First-principles data

Calculations on O vacancy with added N near the amorphous SiO2/amorphous InGaZnO4 interface (model 2) (0.5 angstroms inside the InGaZnO4 (amorphous) from interface 2) with HISS (remark: one site in one model; includes a wider rearrangement of the stack; the same calculation in HSE06 missed its lab check) yield a transition level above valence band of amorphous InGaZnO4 (+2/-1) of 2.06 eV.
With HSE06, we obtain for oxygen-vacancy–sulfur complex near the interface of an amorphous Al2O3 film on amorphous InGaZnO4 (2.0 angstroms inside the Al2O3 (amorphous) from interface 1) (remark: one site in one model; one charge is only metastable; this method missed its lab check) a transition level above valence band of amorphous InGaZnO4 (+2/+1) of 3.10 eV.
With TASK, we obtain for missing O atom near the interface of amorphous HfO2 with amorphous InGaZnO4 (2.4 angstroms inside the InGaZnO4 (amorphous) from interface 1) (remark: one site in one model; a metastable level in HSE06; the glass itself may hold the carrier; includes a wider rearrangement of the stack; the same calculation in HSE06 missed its lab check) a transition level above valence band of amorphous InGaZnO4 (+1/0) of 1.57 eV.